Computed values

At the HSE06 on r2SCAN geometries level, an O atom (neighbours Zn at 1.91 Å (which has 4 O), Zn at 2.06 Å (5 O), In at 2.15 Å (5 O), In at 2.35 Å (6 O); 1.79 Å from the defect) at an O vacancy (charge +2; the missing O was bonded to 1 In, 1 Ga and 1 Zn; nearest metals In at 2.1 Å, Ga at 2.3 Å, Zn at 2.4 Å, In at 3.0 Å and In at 3.4 Å) in amorphous InGaZnO₄ (remark: such values missed their lab check; a learned potential made the glass) shows a nuclear quadrupole coupling constant C_Q of ¹⁷O of 2.55 MHz and a η (EFG) of 0.73.